{"formula": "Hf3AlN(001)/KH(100) stack", "xc": "r2SCAN+rVV10", "shortest distance across [Å]": 2.07, "interface dipole [eV]": 3.42}
{"formula": "Pd2Si(0001)/ZnO(0001)A stack", "xc": "r2SCAN+rVV10", "shortest distance across [Å]": 1.63, "interface dipole [eV]": -0.716}
{"formula": "CuS2(110)/K2Te(110) stack", "xc": "r2SCAN+rVV10", "shortest distance across [Å]": 2.65, "interface dipole [eV]": 1.70}
{"formula": "Pt(100)/LiH(100) stack, lattice match 2", "xc": "r2SCAN+rVV10", "shortest distance across [Å]": 1.62, "interface dipole [eV]": 2.71}
{"formula": "Fm-3m Rh(100) on Pm-3m SrTiO3(100)", "xc": "r2SCAN+rVV10", "shortest distance across [Å]": 2.06, "interface dipole [eV]": 0.762}
{"formula": "I41/amd MoB(001) on Pmc21 AlGaN2(010) [wurtzite (10-10)]", "xc": "r2SCAN+rVV10", "shortest distance across [Å]": 1.51, "interface dipole [eV]": 0.151}
{"formula": "DyH2(111)/SiGe(110) stack", "xc": "r2SCAN+rVV10", "shortest distance across [Å]": 2.73, "interface dipole [eV]": -2.14}
{"formula": "TiSi2(111) (Fddd)/SnO2(100) stack, lattice match 2", "xc": "r2SCAN+rVV10", "shortest distance across [Å]": 1.62, "interface dipole [eV]": -1.57}
{"formula": "InTe(100)/ZnF2(100) stack", "xc": "r2SCAN+rVV10", "shortest distance across [Å]": 2.78, "interface dipole [eV]": -0.305}
{"formula": "PtSb(10-11)/cubic C(111) stack, lattice match 3", "xc": "r2SCAN+rVV10", "shortest distance across [Å]": 2.14}
{"formula": "V3B2(100)/SiC2N4(100) stack", "xc": "r2SCAN+rVV10", "shortest distance across [Å]": 1.50}
{"formula": "Ni(111)/AuSn(0001) stack", "xc": "r2SCAN+rVV10", "shortest distance across [Å]": 2.53, "contact potential [eV]": 0.145}
{"formula": "β-W(100)/MgS(100) stack, lattice match 2", "xc": "r2SCAN+rVV10", "shortest distance across [Å]": 2.53, "interface dipole [eV]": 2.13}
{"formula": "IrP3(100)/Cu3NbSe4(100) stack", "xc": "r2SCAN+rVV10", "shortest distance across [Å]": 2.37}
{"formula": "Pt3Ge(112)/YFeO3(001) stack", "xc": "r2SCAN+rVV10", "shortest distance across [Å]": 1.86, "interface dipole [eV]": 0.703}
{"formula": "Ta4AlC3(0001)/rhombohedral Al2O3(0001) stack", "xc": "r2SCAN+rVV10", "shortest distance across [Å]": 2.63, "interface dipole [eV]": 1.34}